{"formula": "rhombohedral ordered CdS₀.₂Se₀.₈", "sg": "R3m, #160", "xc": "r2SCAN", "heat of formation [eV per atom]": -0.77}